Calculated properties

slab model of the monoclinic HfO2 (100) surface (P21/c, free-standing, 6 cation layers), H2O coverage of 2 per 27 Å² on each side; one-shot HSE06 on r²SCAN+rVV10 orbitals and geometries (remark: the same calculation in r2SCAN+rVV10 missed its lab check); surface energy (mean of both faces, relative to the crystal and free H2O at 0 K): 0.0 J/m2; energy change from the bare film (per H2O taken up, negative if favorable): -1.553 eV